formula; space group; system; functional; remark; result
monoclinic hafnium dioxide; P21/c; Pb_Hf, charge +1, spin 1/2, about C1 symmetry, nucleus: O with 3 Hf at 2.04 to 2.16 Å, 2.66 Å from the atom with the most spin; PBEsol on HSE06 geometries; the sign means little, as η is near 1; quadrupole coupling eQVzz/h of ¹⁷O 1.08 MHz
α-aluminium oxide; R-3c; Hg_Al, charge 0, spin 1/2, about C1 symmetry, nucleus: O with 3 Al at 1.82 to 1.94 Å and 1 Hg at 2.08 Å, 3.0 Å from the atom with the most spin; r2SCAN on HSE06 geometries; the sign means little, as η is near 1; quadrupole coupling eQVzz/h of ¹⁷O -2.68 MHz
ordered Hf0.5Zr0.5O2; Pc; Al_Zr-Ta_Hf pair, polar orthorhombic phase, Hf and Zr in alternate (001) planes, charge -1, spin 1/2, about C1 symmetry, nucleus: O with 2 Zr at 2.03 to 2.17 Å and 1 Hf at 2.11 Å, 3.58 Å from the atom with the most spin; r2SCAN on HSE06 geometries; -; "quadrupole coupling eQVzz/h of ¹⁷O 1.37 MHz; net spin on the atom (in its Voronoi cell) 0.011 electrons"